Simulation summary

| compound | space group | functional | bulk modulus K [GPa] |
|---|---|---|---|
| YZrCu2Ga2 | P-6m2 | DFT-PBEsol | 105 |
| LuZr$_3$N$_4$ | Pm$\bar{3}$m | DFT-PBEsol | 251 |
| In$_3$GaAlAs$_5$ | Cm | DFT (r2SCAN) | 64 |
| RuRhGa$_2$ | P4/mmm | BEEF-vdW | 186 |
| Hg$_8$Se$_5$Te$_3$ | P3m1 | DFT-PBEsol | 47 |
| Al$_3$GaTe$_2$SeS | Cm | PET-OMat-S+D3(BJ) (machine-learned potential) | 26 |
| ScW$_5$ | Cmmm | PET-OMAD-S (machine-learned potential) | 231 |
| Zr$_2$CTe | P6$_3$/mmc | PET-MAD-S 1.6 (machine-learned potential) | 130 |
| In$_3$GaSb$_4$ | P$\bar{4}$m2 | DFT-PBEsol | 45 |
| Y$_2$GaSi$_2$ | P4/mbm | hybrid DFT (HSE06) | 76 |
| LaBiO2Te | I4mm | MACE-MPA-0+D3(BJ) (machine-learned potential) | 78 |
| Ti5Te | C2/m | DFT-PBEsol | 119 |
| BaLaPd$_2$P$_2$ | P$\bar{3}$m1 | hybrid DFT (HSE06) | 87 |
| Ba$_4$Tl$_3$InBi$_2$As$_2$ | Cm | DFT (r2SCAN) | 30 |
| SrMg$_3$Cu$_2$ | P6/mmm | DFT-PBEsol | 45 |
| Hf2Zr2C | P-3m1 | DFT-PBEsol | 122 |
| Mg3Cu2Pb | P4/mmm | hybrid DFT (HSE06) | 52 |
| K$_2$CuAuO$_4$ | Amm2 | MACE-MPA-0+D3(BJ) (machine-learned potential) | 35 |
| Ru$_4$Zn$_3$NiP$_4$ | P$\bar{4}$3m | hybrid DFT (HSE06) | 194 |
| Zr3Te2Se | R32 | SevenNet-0 (machine-learned potential) | 96 |
| Y2TaNbO8 | C2 | DFT-PBEsol | 160 |
| V$_3$Cu | Cmmm | DFT-PBEsol | 189 |
| TiSiC$_2$ | P$\bar{4}$m2 | DFT-PBEsol | 190 |
| Rb$_2$PdS$_2$ | Immm | DFT-PBEsol | 36 |
| RbLaSTe | R3m | DFT-PBEsol | 33 |
| AlInGaBSb3As | Pm | PET-MAD-S 1.6 (machine-learned potential) | 57 |
| Cd$_2$HgBe$_2$Se$_5$ | R3m | SevenNet-0+D3(BJ) (machine-learned potential) | 59 |
| Sr$_4$As$_2$HBr | R$\bar{3}$m | DFT-PBEsol | 26 |
| HfTa2NbC4 | Pmm2 | PET-OMAD-S (machine-learned potential) | 280 |
| HgBeZn2S2Se2 | P2 | HISS | 74 |
| ZrInAl$_2$ | I$\bar{4}$m2 | hybrid DFT (HSE06) | 101 |
| Ti$_2$NbCu$_6$ | P6/mmm | DFT-PBEsol | 166 |